Simulation summary

oxygen vacancy, low-density amorphous InGaZnO₄, 5.53 g/cc, 168-atom cell, configuration 3, Fermi energy at the conduction band edge, ½O₂ reference by DD-PBE0 (remark: a learned potential made the glass; not checked against measurements; corrected for the glass's own relaxation) -> E_f + Em (lowest formation energy, long-range migration barrier), q = +2 4.77 eV